Calculated properties

Calculations on Pd2Rh2Cu (space group Cmcm) with r2SCAN+rVV10 yield a DOS near E_F (about ±0.2 eV) of 1.522 states/eV per atom.
With SCAN, we obtain for Rh₄LiGaGe₂ (space group P4/mmm) a DOS near E_F (about ±0.2 eV) of 0.406 states/eV per atom.
Calculations on Te3As4 (space group R-3m) (-1.2% biaxial strain in the (0001) plane) with HSE06+D3(BJ) (remark: doubtful: the average over energy may be far from the value at the Fermi level itself, and can even change the other way) yield a DOS near E_F (about ±0.2 eV) of 0.108 states/eV per atom.
With r²SCAN, we obtain for NiAuSn₄ (space group P4/mmm) (keeping the NiAuIn₄ lattice) a DOS near E_F (about ±0.2 eV) of 0.371 states/eV per atom.
With WC, we obtain for Au₂SnSb₂ (space group R3̄m) a DOS near E_F (about ±0.2 eV) of 0.482 states/eV per atom.
Calculations on Co₅Ir (space group P4/mmm) with OFR2 yield a DOS near E_F (about ±0.2 eV) of 1.266 states/eV per atom, a spin polarization near E_F of -41.42 % and a max. atomic spin moment m_s of 1.753 μB.
With HISS, we obtain for DyNi₂Pb (space group Fm3̄m) a DOS near E_F (about ±0.2 eV) of 1.476 states/eV per atom, a spin polarization near E_F of -79.76 % and a max. atomic spin moment m_s of 5.157 μB.
Calculations on Hf₂FeCoNi₂GaAl (space group Pmm2) with r²SCAN yield a DOS near E_F (about ±0.2 eV) of 0.315 states/eV per atom, a spin polarization near E_F of 82.93 % and a max. atomic spin moment m_s of 1.355 μB.
Calculations on Hf₂Ge (space group I4/mcm) (+3% uniaxial strain parallel to [110]) with r2SCAN+D3(BJ)+SOC yield a DOS near E_F (about ±0.2 eV) of 0.375 states/eV per atom and an axial stress under uniaxial loading (tensile positive) of 6.287 GPa.
With GGA-PBEsol, we obtain for HfZrNi₂Si₄ (space group P4mm) (at 4 GPa) a DOS near E_F (about ±0.2 eV) of 0.601 states/eV per atom.
Calculations on CuBi (space group Pmma) ((001) in-plane biaxial strain of -1%) with LDA (remark: doubtful) yield a DOS near E_F (about ±0.2 eV) of 0.325 states/eV per atom.
Calculations on Nb2Co3Al (space group P4/mmm) with TM yield a DOS near E_F (about ±0.2 eV) of 0.853 states/eV per atom.
Calculations on Fe3Pt (space group P4/mmm) with WC yield a DOS near E_F (about ±0.2 eV) of 0.979 states/eV per atom, a mean Fermi speed of 2.538 10⁵ m/s, a spin polarization near E_F of -58.30 % and a max. atomic spin moment m_s of 2.806 μB. Measurements on Fe3Pt (ordered fcc, Pm-3m) find an ordered moment of 2.7 μB (for Fe).
Calculations on Au₂Cu₃NiIn₂ (space group Amm2) with r2SCAN+rVV10 yield a DOS near E_F (about ±0.2 eV) of 0.356 states/eV per atom.
With GGA-PBEsol, we obtain for Sr₃Zn₄Si₂ (space group C2/m) (at 6 GPa) a DOS near E_F (about ±0.2 eV) of 0.395 states/eV per atom.
Calculations on Mn2Fe2Co3 (space group Cm) with r²SCAN yield a DOS near E_F (about ±0.2 eV) of 0.585 states/eV per atom, a spin polarization near E_F of -50.60 % and a max. atomic spin moment m_s of 3.495 μB.
With r²SCAN, we obtain for V₅Ge (space group Cmmm) a DOS near E_F (about ±0.2 eV) of 0.825 states/eV per atom.
Calculations on In₃S₄ (space group R3̄m) with SCAN+rVV10 yield a DOS near E_F (about ±0.2 eV) of 0.144 states/eV per atom.
With HSE, we obtain for Pt₃AgCu₄ (space group Pmm2) a DOS near E_F (about ±0.2 eV) of 0.328 states/eV per atom.
With TPSS, we obtain for InAlSb₂ (space group P6₃mc) (keeping the GaAlSb₂ lattice) a DOS near E_F (about ±0.2 eV) of 0.342 states/eV per atom.
With PBEsol+D3(BJ)-ATM+SOC, we obtain for Sb₂InSn (space group P4/mmm) (remark: doubtful: the k-mesh, or the interpolation on it, may be too coarse) a DOS near E_F (about ±0.2 eV) of 0.500 states/eV per atom and a mean Fermi speed of 8.297 10⁵ m/s.
With GGA-PBEsol, we obtain for Ru₇IrNi₂ (space group P3m1) a DOS near E_F (about ±0.2 eV) of 0.949 states/eV per atom.
Calculations on Fe₆SiN₂ (space group P3̄1m) (at 15 GPa) with vdW-DF-cx yield a DOS near E_F (about ±0.2 eV) of 0.973 states/eV per atom, a spin polarization near E_F of -35.73 % and a max. atomic spin moment m_s of 1.245 μB.
With HSE, we obtain for La₄CoAg₂ (space group C2/m) (at 8 GPa) a DOS near E_F (about ±0.2 eV) of 0.659 states/eV per atom.